Relaxed structures from a DFT study of Zn at the Σ9 (221)[1-10] symmetric tilt grain boundary in fcc Rh

They can include metastable forms and reference structures, such as a clean host or a free molecule. Learned potentials proposed many of the starting structures, and made any amorphous part.

A periodic cell (Rh151Zn), relaxed in r2SCAN with the first 24 atoms held:
152
Lattice="5.3749 8.0623 0 -5.3749 8.0623 0 0 0 24.6096" pbc="T T T"
Rh 0.672 2.05 0.546
Rh -2.016 10.112 0.546
Rh 0.672 10.112 0.546
Rh 3.359 10.112 0.546
Rh -0.672 4.211 1.101
Rh 2.016 4.21 1.101
Rh -0.672 12.273 1.101
Rh 2.016 12.273 1.101
Rh -2.016 6.545 1.684
Rh 0.672 6.545 1.684
Rh 3.359 6.545 1.684
Rh 0.672 14.607 1.684
Rh -0.672 2.514 22.925
Rh -3.359 10.576 22.925
Rh -0.672 10.576 22.925
Rh 2.016 10.576 22.925
Rh -4.703 8.241 23.508
Rh -2.016 8.241 23.508
Rh 0.672 8.241 23.508
Rh 3.359 8.241 23.508
Rh -3.359 6.081 24.064
Rh -0.672 6.081 24.064
Rh 2.016 6.081 24.064
Rh -0.672 14.143 24.064
Rh -3.36 8.729 2.364
Rh -0.672 8.73 2.364
Rh 2.016 8.728 2.364
Rh 4.701 8.728 2.364
Rh 0.671 2.918 3.013
Rh -2.016 10.979 3.022
Rh 0.671 10.98 3.013
Rh 3.358 10.982 3.011
Rh -3.36 5.165 3.609
Rh -0.672 5.165 3.609
Rh 2.015 5.166 3.607
Rh -0.672 13.228 3.607
Rh -4.704 7.388 4.243
Rh -2.017 7.387 4.245
Rh 0.67 7.388 4.243
Rh 3.358 7.388 4.252
Rh -0.674 1.566 4.902
Rh -3.363 9.624 4.907
Rh -0.67 9.623 4.907
Rh 2.016 9.629 4.902
Rh -2.015 3.825 5.518
Rh 0.672 3.825 5.52
Rh -2.015 11.887 5.511
Rh 0.673 11.888 5.52
Rh -3.359 6.046 6.152
Rh -0.672 6.046 6.152
Rh 2.016 6.048 6.155
Rh -0.672 14.11 6.155
Rh -4.7 8.27 6.779
Rh -2.016 8.266 6.789
Rh 0.666 8.271 6.778
Rh 3.358 8.264 6.788
Rh -0.671 2.461 7.401
Rh -3.358 10.527 7.402
Rh -0.672 10.527 7.402
Rh 2.015 10.524 7.402
Rh -2.016 12.768 8.041
Rh -2.015 4.706 8.057
Rh 0.678 4.707 8.061
Rh 0.665 12.77 8.06
Rh -3.361 6.924 8.698
Rh -0.67 6.923 8.698
Rh 2.013 6.926 8.71
Rh -0.67 14.988 8.71
Rh 0.67 1.102 9.292
Rh -2.016 9.178 9.294
Rh 0.674 9.164 9.292
Rh 3.359 9.162 9.289
Rh -0.671 3.359 9.933
Rh 2.009 3.363 9.929
Rh -0.665 11.425 9.928
Rh 2.014 11.422 9.933
Rh -2.016 5.54 10.63
Rh 0.662 5.532 10.628
Zn 3.359 5.526 10.622
Rh 0.681 13.596 10.627
Rh -3.361 7.892 11.204
Rh -0.67 7.891 11.203
Rh 2.018 7.897 11.215
Rh 4.7 7.894 11.213
Rh 0.665 1.981 11.763
Rh 0.675 10.045 11.764
Rh -2.017 10.063 11.755
Rh 3.358 10.057 11.759
Rh 2.015 6.027 12.845
Rh -0.677 14.089 12.845
Rh -3.365 6.027 12.852
Rh -0.672 6.027 12.852
Rh -2.018 3.866 13.401
Rh 0.675 3.869 13.387
Rh -2.017 11.923 13.424
Rh 0.665 11.933 13.388
Rh -0.676 1.525 13.989
Rh -3.361 9.588 13.986
Rh -0.679 9.589 13.986
Rh 2.013 9.586 13.988
Rh -4.702 7.405 14.674
Rh -2.017 7.402 14.67
Rh 0.666 7.405 14.674
Rh 3.357 7.399 14.659
Rh -3.362 5.149 15.315
Rh -0.671 5.148 15.314
Rh 2.015 5.15 15.316
Rh -0.674 13.212 15.316
Rh 0.671 2.904 15.911
Rh -2.017 10.962 15.923
Rh 0.669 10.966 15.911
Rh 3.357 10.965 15.914
Rh -3.363 8.738 16.545
Rh -0.67 8.738 16.546
Rh 2.016 8.741 16.55
Rh 4.701 8.741 16.55
Rh -2.017 6.498 17.208
Rh 0.671 6.499 17.21
Rh 3.358 6.499 17.205
Rh 0.671 14.562 17.21
Rh -0.674 4.238 17.821
Rh 2.012 4.239 17.825
Rh -0.674 12.301 17.825
Rh 2.012 12.3 17.821
Rh 0.67 2.019 18.456
Rh -2.017 10.081 18.455
Rh 0.67 10.082 18.456
Rh 3.358 10.082 18.456
Rh -3.359 7.863 19.09
Rh -0.672 7.863 19.09
Rh 2.015 7.863 19.09
Rh 4.703 7.862 19.09
Rh -2.018 5.601 19.704
Rh 0.67 5.602 19.704
Rh 3.357 5.601 19.704
Rh 0.67 13.664 19.704
Rh -0.674 3.362 20.364
Rh 2.012 3.362 20.365
Rh -0.673 11.423 20.365
Rh 2.013 11.424 20.364
Rh 0.67 1.137 20.997
Rh -2.017 9.199 20.997
Rh 0.67 9.199 20.997
Rh 3.358 9.199 20.997
Rh -3.361 6.952 21.596
Rh -0.674 6.952 21.596
Rh 2.014 6.952 21.596
Rh -0.673 15.014 21.596
Rh -2.017 4.701 22.244
Rh 0.67 4.701 22.244
Rh -2.017 12.764 22.245
Rh 0.67 12.763 22.244

A slab (Rh151Zn, net moment 5.7 μB), relaxed in r2SCAN with the first 24 atoms held:
152
Lattice="5.3749 8.0623 0 -5.3749 8.0623 0 0 0 36.47" pbc="T T F"
Rh -0.674 2.498 16.539
Rh -3.361 10.56 16.539
Rh -0.673 10.56 16.539
Rh 2.014 10.56 16.539
Rh -4.705 8.234 17.149
Rh -2.017 8.234 17.149
Rh 0.67 8.234 17.149
Rh 3.358 8.234 17.149
Rh -3.361 6.07 17.683
Rh -0.674 6.07 17.683
Rh 2.014 6.069 17.683
Rh -0.673 14.132 17.683
Rh 0.67 2.067 18.78
Rh -2.017 10.13 18.78
Rh 0.67 10.13 18.78
Rh 3.358 10.13 18.78
Rh -0.674 4.225 19.342
Rh 2.014 4.225 19.342
Rh -0.673 12.287 19.342
Rh 2.014 12.287 19.342
Rh -2.017 6.571 19.915
Rh 0.67 6.571 19.915
Rh 3.358 6.571 19.915
Rh 0.67 14.633 19.915
Rh -3.365 5.971 6.501
Rh -0.677 5.971 6.501
Rh 2.01 5.971 6.501
Rh -0.677 14.033 6.501
Rh -2.021 3.79 7.076
Rh 0.666 3.79 7.076
Rh -2.021 11.852 7.076
Rh 0.666 11.852 7.076
Rh -0.677 1.584 7.683
Rh -3.365 9.647 7.683
Rh -0.677 9.646 7.683
Rh 2.01 9.647 7.683
Rh -4.706 7.411 8.237
Rh -2.019 7.411 8.237
Rh 0.668 7.411 8.237
Rh 3.356 7.411 8.237
Rh -3.36 5.15 8.934
Rh -0.673 5.15 8.934
Rh 2.014 5.15 8.934
Rh -0.673 13.212 8.934
Rh 0.671 2.882 9.569
Rh -2.016 10.944 9.569
Rh 0.671 10.944 9.569
Rh 3.359 10.944 9.569
Rh -3.36 8.699 10.166
Rh -0.673 8.699 10.166
Rh 2.014 8.699 10.166
Rh 4.702 8.699 10.166
Rh -2.017 6.474 10.823
Rh 0.67 6.474 10.823
Rh 3.357 6.474 10.823
Rh 0.67 14.536 10.823
Rh -0.675 4.231 11.431
Rh 2.012 4.231 11.432
Rh -0.675 12.294 11.431
Rh 2.013 12.294 11.431
Rh 0.669 2.007 12.082
Rh -2.018 10.069 12.082
Rh 0.669 10.069 12.082
Rh 3.357 10.069 12.082
Rh -3.361 7.854 12.704
Rh -0.674 7.854 12.704
Rh 2.014 7.854 12.704
Rh 4.701 7.854 12.704
Rh -2.018 5.595 13.331
Rh 0.67 5.595 13.331
Rh 3.357 5.595 13.331
Rh 0.67 13.658 13.331
Rh -0.675 3.347 13.989
Rh 2.012 3.348 13.989
Rh -0.675 11.41 13.989
Rh 2.012 11.41 13.989
Rh 0.669 1.122 14.62
Rh -2.019 9.185 14.62
Rh 0.669 9.184 14.62
Rh 3.356 9.184 14.62
Rh -3.363 6.948 15.224
Rh -0.675 6.948 15.224
Rh 2.012 6.948 15.224
Rh -0.675 15.01 15.224
Rh -2.019 4.691 15.861
Rh 0.669 4.691 15.862
Rh -2.019 12.753 15.862
Rh 0.669 12.753 15.862
Rh -3.363 8.754 20.608
Rh -0.675 8.754 20.609
Rh 2.012 8.752 20.606
Rh 4.7 8.753 20.606
Rh 0.668 2.944 21.25
Rh -2.019 11.007 21.251
Rh 0.669 11.005 21.25
Rh 3.356 11.005 21.25
Rh -3.36 5.19 21.847
Rh -0.676 5.19 21.847
Rh 2.014 5.187 21.847
Rh -0.676 13.249 21.847
Rh -4.707 7.409 22.479
Rh -2.019 7.413 22.494
Rh 0.669 7.409 22.479
Rh 3.356 7.411 22.477
Rh -0.674 1.592 23.141
Rh -3.363 9.658 23.139
Rh -0.673 9.658 23.139
Rh 2.014 9.654 23.141
Rh -2.018 3.852 23.763
Rh 0.669 3.852 23.759
Rh -2.018 11.914 23.77
Rh 0.67 11.915 23.759
Rh -3.367 6.061 24.394
Rh -0.669 6.062 24.393
Rh 2.014 6.071 24.383
Rh -0.676 14.133 24.383
Rh -4.705 8.293 25.041
Rh -2.018 8.284 25.015
Rh 0.667 8.293 25.041
Rh 3.356 8.292 25.039
Rh -0.673 2.475 25.646
Rh -3.359 10.535 25.649
Rh -0.676 10.534 25.65
Rh 2.013 10.537 25.646
Rh -2.016 4.702 26.311
Rh 0.667 4.702 26.292
Rh -2.017 12.762 26.304
Rh 0.674 12.763 26.293
Rh -3.356 6.949 26.906
Rh -0.676 6.949 26.905
Rh 2.013 6.94 26.898
Rh -0.671 15.002 26.898
Rh 0.676 1.155 27.541
Rh -2.018 9.211 27.527
Rh 0.665 9.217 27.542
Rh 3.357 9.21 27.53
Rh -0.665 3.413 28.226
Rh 2.012 3.412 28.231
Rh -0.676 11.475 28.231
Rh 2.005 11.475 28.227
Rh 0.667 5.648 28.791
Rh 3.355 5.642 28.78
Rh -2.02 5.658 28.793
Rh 0.666 13.711 28.791
Rh 2.006 7.848 29.393
Rh 4.7 7.847 29.392
Rh -3.371 7.857 29.389
Rh -0.671 7.856 29.389
Rh 0.646 1.973 29.969
Rh 0.687 10.037 29.968
Rh 3.354 10.03 29.961
Zn -2.02 10.058 30.015

A slab (Rh151Zn, net moment 5.5 μB), relaxed in r2SCAN with the first 24 atoms held:
152
Lattice="5.3749 8.0623 0 -5.3749 8.0623 0 0 0 36.47" pbc="T T F"
Rh -0.674 2.498 16.539
Rh -3.361 10.56 16.539
Rh -0.673 10.56 16.539
Rh 2.014 10.56 16.539
Rh -4.705 8.234 17.149
Rh -2.017 8.234 17.149
Rh 0.67 8.234 17.149
Rh 3.358 8.234 17.149
Rh -3.361 6.07 17.683
Rh -0.674 6.07 17.683
Rh 2.014 6.069 17.683
Rh -0.673 14.132 17.683
Rh 0.67 2.067 18.78
Rh -2.017 10.13 18.78
Rh 0.67 10.13 18.78
Rh 3.358 10.13 18.78
Rh -0.674 4.225 19.342
Rh 2.014 4.225 19.342
Rh -0.673 12.287 19.342
Rh 2.014 12.287 19.342
Rh -2.017 6.571 19.915
Rh 0.67 6.571 19.915
Rh 3.358 6.571 19.915
Rh 0.67 14.633 19.915
Rh -3.365 5.97 6.5
Rh -0.677 5.97 6.501
Rh 2.01 5.971 6.5
Rh -0.677 14.033 6.5
Rh -2.021 3.79 7.075
Rh 0.667 3.79 7.075
Rh -2.021 11.852 7.076
Rh 0.666 11.852 7.075
Rh -0.677 1.584 7.682
Rh -3.365 9.646 7.682
Rh -0.677 9.646 7.682
Rh 2.01 9.646 7.682
Rh -4.706 7.411 8.236
Rh -2.019 7.411 8.236
Rh 0.669 7.411 8.236
Rh 3.356 7.411 8.236
Rh -3.361 5.149 8.933
Rh -0.673 5.149 8.933
Rh 2.014 5.149 8.933
Rh -0.673 13.212 8.933
Rh 0.671 2.881 9.568
Rh -2.016 10.944 9.568
Rh 0.671 10.944 9.568
Rh 3.359 10.944 9.568
Rh -3.36 8.699 10.166
Rh -0.673 8.699 10.165
Rh 2.014 8.699 10.166
Rh 4.702 8.699 10.165
Rh -2.017 6.473 10.822
Rh 0.67 6.473 10.822
Rh 3.357 6.473 10.822
Rh 0.67 14.536 10.822
Rh -0.675 4.231 11.431
Rh 2.013 4.231 11.431
Rh -0.675 12.293 11.431
Rh 2.013 12.293 11.431
Rh 0.669 2.007 12.081
Rh -2.018 10.069 12.081
Rh 0.669 10.069 12.081
Rh 3.357 10.069 12.081
Rh -3.361 7.854 12.703
Rh -0.673 7.853 12.703
Rh 2.014 7.853 12.703
Rh 4.701 7.854 12.704
Rh -2.018 5.595 13.33
Rh 0.67 5.595 13.33
Rh 3.357 5.595 13.33
Rh 0.67 13.657 13.33
Rh -0.675 3.347 13.988
Rh 2.012 3.347 13.989
Rh -0.675 11.409 13.988
Rh 2.012 11.41 13.989
Rh 0.669 1.122 14.62
Rh -2.018 9.184 14.62
Rh 0.669 9.184 14.62
Rh 3.356 9.184 14.62
Rh -3.363 6.948 15.223
Rh -0.675 6.948 15.224
Rh 2.013 6.948 15.224
Rh -0.675 15.01 15.224
Rh -2.019 4.691 15.861
Rh 0.669 4.691 15.861
Rh -2.019 12.753 15.861
Rh 0.669 12.753 15.861
Rh -3.362 8.753 20.605
Rh -0.675 8.752 20.608
Rh 2.013 8.754 20.605
Rh 4.7 8.753 20.608
Rh 0.668 2.942 21.249
Rh 3.357 11.005 21.25
Rh -2.019 11.005 21.251
Rh 0.669 11.005 21.252
Rh -3.361 5.186 21.846
Rh -0.674 5.187 21.847
Rh 2.013 5.186 21.847
Rh -0.674 13.246 21.857
Rh -4.705 7.409 22.477
Rh -2.019 7.408 22.478
Rh 0.67 7.408 22.478
Rh 3.356 7.409 22.477
Rh -0.674 1.587 23.143
Rh -3.361 9.651 23.136
Rh -0.674 9.652 23.14
Rh 2.014 9.651 23.137
Rh -2.015 3.853 23.762
Rh 0.669 3.852 23.763
Rh -2.021 11.909 23.772
Rh 0.676 11.91 23.771
Rh -3.364 6.069 24.385
Rh -0.674 6.069 24.385
Rh 2.016 6.068 24.386
Rh -0.673 14.129 24.379
Rh -4.705 8.291 25.041
Rh -2.019 8.291 25.04
Rh 0.67 8.291 25.04
Rh 3.356 8.291 25.04
Rh -0.673 2.47 25.642
Rh -3.355 10.539 25.636
Rh 2.009 10.541 25.635
Rh -0.673 10.536 25.653
Rh -2.017 4.697 26.299
Rh 0.673 4.697 26.299
Rh -2.009 12.768 26.303
Rh 0.667 12.768 26.303
Rh -3.368 6.942 26.903
Rh -0.672 6.942 26.898
Rh 2.022 6.941 26.904
Rh -0.673 15.027 26.931
Rh 0.662 1.146 27.539
Rh -2.019 9.215 27.533
Rh 0.675 9.216 27.532
Rh 3.366 9.209 27.538
Rh -0.674 3.393 28.219
Rh 2.014 3.409 28.235
Rh -0.673 11.483 28.237
Rh 2.014 11.472 28.234
Rh -2.022 5.638 28.785
Rh 0.668 5.636 28.785
Rh 3.331 5.637 28.789
Rh 0.69 13.698 28.789
Rh -0.677 7.845 29.394
Rh -3.345 7.852 29.386
Rh 1.992 7.851 29.386
Zn 4.698 7.778 29.541
Rh 0.647 1.94 29.958
Rh -2.025 10.029 29.968
Rh 0.676 10.028 29.968
Rh 3.377 10.003 29.958

A slab (Rh151Zn, net moment 9 μB), relaxed in r2SCAN with the first 24 atoms held:
152
Lattice="5.3749 8.0623 0 -5.3749 8.0623 0 0 0 36.47" pbc="T T F"
Rh -0.674 2.498 16.539
Rh -3.361 10.56 16.539
Rh -0.673 10.56 16.539
Rh 2.014 10.56 16.539
Rh -4.705 8.234 17.149
Rh -2.017 8.234 17.149
Rh 0.67 8.234 17.149
Rh 3.358 8.234 17.149
Rh -3.361 6.07 17.683
Rh -0.674 6.07 17.683
Rh 2.014 6.069 17.683
Rh -0.673 14.132 17.683
Rh 0.67 2.067 18.78
Rh -2.017 10.13 18.78
Rh 0.67 10.13 18.78
Rh 3.358 10.13 18.78
Rh -0.674 4.225 19.342
Rh 2.014 4.225 19.342
Rh -0.673 12.287 19.342
Rh 2.014 12.287 19.342
Rh -2.017 6.571 19.915
Rh 0.67 6.571 19.915
Rh 3.358 6.571 19.915
Rh 0.67 14.633 19.915
Rh -3.365 5.971 6.501
Rh -0.677 5.971 6.501
Rh 2.01 5.971 6.501
Rh -0.677 14.033 6.501
Rh -2.021 3.79 7.076
Rh 0.666 3.79 7.076
Rh -2.021 11.852 7.076
Rh 0.666 11.852 7.076
Rh -0.677 1.584 7.683
Rh -3.365 9.647 7.683
Rh -0.677 9.647 7.683
Rh 2.01 9.647 7.683
Rh -4.706 7.411 8.237
Rh -2.019 7.411 8.237
Rh 0.669 7.411 8.237
Rh 3.356 7.412 8.237
Rh -3.361 5.15 8.934
Rh -0.673 5.15 8.934
Rh 2.014 5.15 8.934
Rh -0.673 13.212 8.934
Rh 0.671 2.882 9.569
Rh -2.016 10.944 9.569
Rh 0.671 10.944 9.569
Rh 3.359 10.944 9.569
Rh -3.36 8.699 10.166
Rh -0.673 8.699 10.166
Rh 2.014 8.699 10.166
Rh 4.702 8.699 10.166
Rh -2.017 6.474 10.823
Rh 0.67 6.474 10.823
Rh 3.357 6.474 10.823
Rh 0.67 14.536 10.823
Rh -0.675 4.231 11.431
Rh 2.013 4.231 11.431
Rh -0.675 12.294 11.431
Rh 2.012 12.294 11.431
Rh 0.669 2.007 12.082
Rh -2.018 10.069 12.082
Rh 0.669 10.069 12.082
Rh 3.357 10.069 12.082
Rh -3.361 7.854 12.704
Rh -0.673 7.854 12.704
Rh 2.014 7.854 12.704
Rh 4.701 7.854 12.704
Rh -2.018 5.595 13.331
Rh 0.67 5.595 13.331
Rh 3.357 5.595 13.331
Rh 0.67 13.658 13.331
Rh -0.675 3.348 13.989
Rh 2.012 3.348 13.989
Rh -0.675 11.41 13.989
Rh 2.012 11.41 13.989
Rh 0.669 1.122 14.62
Rh -2.018 9.185 14.62
Rh 0.669 9.184 14.62
Rh 3.356 9.184 14.62
Rh -3.362 6.948 15.224
Rh -0.675 6.948 15.224
Rh 2.012 6.948 15.224
Rh -0.675 15.011 15.224
Rh -2.019 4.691 15.861
Rh 0.668 4.691 15.861
Rh -2.019 12.753 15.861
Rh 0.669 12.753 15.861
Rh -3.362 8.754 20.607
Rh -0.675 8.755 20.608
Rh 2.014 8.752 20.607
Rh 4.698 8.753 20.607
Rh 3.356 11.007 21.249
Rh 0.669 2.942 21.25
Rh -2.019 11.003 21.264
Rh 0.669 11.004 21.25
Rh -3.363 5.187 21.847
Rh -0.674 5.187 21.847
Rh 2.012 5.187 21.846
Rh -0.674 13.249 21.846
Rh -4.708 7.407 22.476
Rh -2.019 7.407 22.477
Rh 0.67 7.407 22.476
Rh 3.356 7.407 22.483
Rh -0.677 1.591 23.138
Rh -3.366 9.647 23.147
Rh -0.67 9.646 23.147
Rh 2.016 9.654 23.139
Rh -2.017 3.854 23.762
Rh 0.67 3.854 23.765
Rh -2.017 11.91 23.755
Rh 0.67 11.917 23.765
Rh -3.363 6.07 24.386
Rh -0.673 6.07 24.386
Rh 2.014 6.067 24.392
Rh -0.675 14.129 24.392
Rh -4.701 8.295 25.027
Rh -2.018 8.293 25.043
Rh 0.664 8.297 25.026
Rh 3.356 8.288 25.042
Rh -0.672 2.473 25.643
Rh -3.356 10.54 25.649
Rh -0.677 10.541 25.649
Rh 2.013 10.535 25.643
Rh -2.017 4.7 26.299
Rh 0.675 4.702 26.306
Rh -2.018 12.776 26.302
Rh 0.664 12.765 26.306
Rh -3.365 6.946 26.901
Rh -0.667 6.946 26.899
Rh 2.022 6.935 26.917
Rh -0.682 14.998 26.917
Rh 0.67 1.145 27.528
Rh -2.017 9.213 27.536
Rh 0.671 9.207 27.528
Rh 3.358 9.203 27.535
Rh -0.672 3.404 28.226
Rh 2.012 3.426 28.236
Rh -0.675 11.487 28.237
Rh 2.008 11.467 28.226
Rh -2.02 5.645 28.79
Rh 0.638 5.633 28.784
Rh 0.696 13.696 28.786
Zn 3.355 5.593 28.939
Rh -3.374 7.852 29.392
Rh -0.666 7.852 29.392
Rh 2.012 7.859 29.4
Rh 4.696 7.858 29.399
Rh 0.667 1.964 29.974
Rh -2.021 10.04 29.961
Rh 0.668 10.028 29.974
Rh 3.355 10.033 29.972

A slab (Rh152Zn, net moment 5.4 μB), relaxed in r2SCAN with the first 24 atoms held:
153
Lattice="5.3749 8.0623 0 -5.3749 8.0623 0 0 0 36.47" pbc="T T F"
Rh -0.674 2.498 16.539
Rh -3.361 10.56 16.539
Rh -0.673 10.56 16.539
Rh 2.014 10.56 16.539
Rh -4.705 8.234 17.149
Rh -2.017 8.234 17.149
Rh 0.67 8.234 17.149
Rh 3.358 8.234 17.149
Rh -3.361 6.07 17.683
Rh -0.674 6.07 17.683
Rh 2.014 6.069 17.683
Rh -0.673 14.132 17.683
Rh 0.67 2.067 18.78
Rh -2.017 10.13 18.78
Rh 0.67 10.13 18.78
Rh 3.358 10.13 18.78
Rh -0.674 4.225 19.342
Rh 2.014 4.225 19.342
Rh -0.673 12.287 19.342
Rh 2.014 12.287 19.342
Rh -2.017 6.571 19.915
Rh 0.67 6.571 19.915
Rh 3.358 6.571 19.915
Rh 0.67 14.633 19.915
Zn -4.71 8.194 5.956
Rh -3.356 5.996 6.474
Rh -0.678 5.978 6.502
Rh 2.012 5.977 6.502
Rh -0.686 14.058 6.473
Rh -2.024 3.793 7.071
Rh 0.667 3.795 7.061
Rh -2.017 11.856 7.074
Rh 0.667 11.875 7.069
Rh -0.686 1.583 7.639
Rh -3.353 9.644 7.634
Rh -0.675 9.652 7.68
Rh 2.011 9.652 7.679
Rh -2.007 7.41 8.241
Rh 0.669 7.415 8.24
Rh 3.345 7.409 8.242
Rh -4.707 7.378 8.329
Rh -3.354 5.139 8.934
Rh -0.669 5.141 8.929
Rh 2.011 5.142 8.931
Rh -0.678 13.201 8.935
Rh 0.671 2.873 9.553
Rh -2.017 10.944 9.568
Rh 0.672 10.947 9.564
Rh 3.359 10.944 9.569
Rh -3.356 8.706 10.169
Rh -0.673 8.705 10.166
Rh 2.015 8.705 10.166
Rh 4.696 8.706 10.17
Rh -2.016 6.475 10.817
Rh 0.67 6.473 10.82
Rh 3.356 6.475 10.816
Rh 0.67 14.532 10.831
Rh -0.675 4.231 11.429
Rh 2.012 4.23 11.429
Rh -0.674 12.295 11.439
Rh 2.011 12.295 11.44
Rh 0.669 2.006 12.077
Rh -2.016 10.072 12.083
Rh 0.669 10.07 12.085
Rh 3.354 10.072 12.083
Rh -3.359 7.854 12.707
Rh -0.673 7.855 12.704
Rh 2.013 7.855 12.704
Rh 4.7 7.853 12.707
Rh -2.014 5.596 13.329
Rh 0.67 5.595 13.329
Rh 3.354 5.595 13.329
Rh 0.67 13.656 13.331
Rh -0.675 3.348 13.988
Rh 2.011 3.348 13.988
Rh -0.675 11.415 13.989
Rh 2.012 11.415 13.989
Rh 0.669 1.123 14.62
Rh -2.019 9.186 14.621
Rh 0.669 9.186 14.621
Rh 3.356 9.185 14.621
Rh -3.363 6.946 15.22
Rh -0.675 6.948 15.224
Rh 2.013 6.948 15.224
Rh -0.675 15.009 15.22
Rh -2.018 4.69 15.863
Rh 0.669 4.69 15.861
Rh -2.019 12.753 15.862
Rh 0.669 12.752 15.866
Rh -3.362 8.754 20.608
Rh -0.675 8.754 20.608
Rh 2.012 8.754 20.607
Rh 4.7 8.754 20.608
Rh 0.669 2.945 21.251
Rh -2.019 11.007 21.251
Rh 0.669 11.007 21.251
Rh 3.356 11.007 21.251
Rh -3.362 5.188 21.848
Rh -0.674 5.188 21.848
Rh 2.013 5.189 21.848
Rh -0.674 13.251 21.848
Rh -4.706 7.411 22.479
Rh -2.019 7.411 22.479
Rh 0.669 7.411 22.479
Rh 3.356 7.411 22.479
Rh -0.674 1.593 23.141
Rh -3.361 9.655 23.141
Rh -0.674 9.655 23.141
Rh 2.014 9.655 23.141
Rh -2.017 3.855 23.765
Rh 0.67 3.855 23.765
Rh -2.017 11.917 23.765
Rh 0.67 11.917 23.765
Rh -3.362 6.07 24.387
Rh -0.674 6.07 24.387
Rh 2.013 6.07 24.387
Rh -0.674 14.132 24.387
Rh -4.706 8.293 25.04
Rh -2.019 8.293 25.04
Rh 0.669 8.293 25.04
Rh 3.356 8.293 25.04
Rh -0.673 2.474 25.646
Rh -3.361 10.537 25.646
Rh -0.673 10.537 25.646
Rh 2.014 10.537 25.646
Rh -2.016 4.7 26.303
Rh 0.671 4.7 26.303
Rh -2.016 12.762 26.303
Rh 0.671 12.762 26.303
Rh -3.36 6.943 26.902
Rh -0.672 6.943 26.902
Rh 2.015 6.943 26.902
Rh -0.672 15.006 26.902
Rh 0.671 1.15 27.536
Rh -2.017 9.212 27.536
Rh 0.671 9.212 27.536
Rh 3.358 9.212 27.536
Rh -0.675 3.412 28.232
Rh 2.013 3.412 28.232
Rh -0.675 11.474 28.232
Rh 2.013 11.474 28.232
Rh -2.021 5.646 28.788
Rh 0.667 5.647 28.788
Rh 3.354 5.646 28.788
Rh 0.667 13.709 28.788
Rh -3.364 7.853 29.394
Rh -0.677 7.853 29.394
Rh 2.01 7.853 29.394
Rh 4.698 7.853 29.394
Rh 0.667 1.972 29.968
Rh -2.021 10.034 29.968
Rh 0.667 10.034 29.968
Rh 3.354 10.034 29.968
